First-principles data

diffusion of Mn along the (11-24)[1-100] symmetric tilt GB in hcp Ru
functional: r2SCAN
remark: this method missed its lab check
segregation energy from its most stable site in bulk Ru (negative if bound): -0.39 eV